Ga2Al2GeO8 [Cm], +2% uniaxial strain along [001] by PBEsol -> longest distance from O to its first shell of neighbours 2.090 Å, mean transverse strain -0.691 %
monoclinic ZrO2, -1.5% biaxial strain in the (001) plane by PBEsol -> longest distance from O to its first shell of neighbours 2.251 Å, strain normal to the (001) plane 1.581 %
Mg2CdZn3O6 [Pmmm], -0.8% biaxial strain in the (001) plane by r2SCAN -> longest distance from O to its first shell of neighbours 2.303 Å, strain normal to the (001) plane 0.596 %
As4SeO [Pc], at 4 GPa by rev-vdW-DF2 -> longest distance from O to its first shell of neighbours 1.735 Å, change in volume -8.199 %
ZrSi2O6 [C222], +2.4% biaxial strain in the (001) plane by PBEsol -> longest distance from O to its first shell of neighbours 1.629 Å, strain normal to the (001) plane -3.179 %
MgZnO2 [Pmn2_1] by PBE -> longest distance from O to its first shell of neighbours 2.012 Å
high-temperature V3O5, -3% biaxial strain in the (001) plane by PBEsol -> longest distance from O to its first shell of neighbours 2.070 Å, strain normal to the (001) plane 2.845 %
HfTi3O8 [P2], +2% uniaxial strain along [001] by PBEsol -> longest distance from O to its first shell of neighbours 2.145 Å, mean transverse strain -0.619 %
YNbO4 [P2_1], at 3 GPa by PBEsol -> longest distance from O to its first shell of neighbours 2.366 Å, change in volume -2.156 %
MnZnTiO4 [Imma], +0.75% uniaxial strain along [001] by PBE -> longest distance from O to its first shell of neighbours 2.259 Å, mean transverse strain -0.270 %
Ba3HfTi2O9 [Pmm2], +0.8% uniaxial strain along [010] by r2SCAN -> longest distance from O to its first shell of neighbours 2.124 Å, mean transverse strain -0.227 %
V2O5 [P-1], +2% biaxial strain in the (100) plane by PBE+D3(BJ) -> longest distance from O to its first shell of neighbours 2.033 Å, strain normal to the (100) plane -3.291 %